Co8 Mo1 Nb1 W2 (#156), neutral tungsten monovacancy (next to 12 Co, 1 Mo and 3 W), 36-atom simulation cell, with respect to the elemental phases
functional: vdW-DF2
remark: doubtful: it includes the strain energy of another functional's geometry
defect formation energy: 1.8 eV

iridium diphosphide (#14)
functional: DFT (r2SCAN)
volume: 15 Å³ per atom